Simulation summary

orthorhombic In3Zr3Mg2 in C222
functional: vdW-DF2
remark: doubtful: the cell and its end members may not have kept one structure
energy of mixing from MgZr3 and MgIn3 in the I4/mmm structure: 1.162 meV/atom